Calculated properties

| Formula | Space group | expt. | Theory | Remark | Formation enthalpy [eV per atom] |
|---|---|---|---|---|---|
| trigonal nickel monoselenide (NiSe) | No. 164 | NiSe (phase not stated): formation enthalpy -14.1 kcal/mol, or -0.306 eV/atom (298 K) | BEEF-vdW | - | -0.24 |
| Si2GeC3 | Cm | - | SCAN | doubtful: it includes the strain energy of another functional's geometry | -0.09 |